compound & symmetry & system & theory & remark & smallest-magnitude principal value of the ²⁷Al hyperfine tensor [MHz] & intermediate-magnitude principal value of the ²⁷Al hyperfine tensor [MHz] & largest-magnitude principal component of A(²⁷Al) [MHz] \\
\hline
w-AlN & - & Cr$_{Al}$, charge +1, spin 1, about C3v symmetry, nucleus: Al with 4 N at 1.87 to 1.94 Å, 3.07 Å from the atom with the most spin, mean of 3 alike & HSE & the isotropic part lacks core polarization & 6.76 & 7.02 & 10.1 \\
α-Al$_{2}$O$_{3}$ & R$\bar{3}$c, #167 & (Cl$_{O}$–Y$_{Al}$) defect complex, charge 0, spin 1/2, about C1 symmetry, nucleus: Al with 6 O at 1.83 to 2.02 Å, 2.89 Å from the atom with the most spin & HSE & this charge is never the stable one; the isotropic part lacks core polarization & 18.8 & 19.4 & 20.3 \\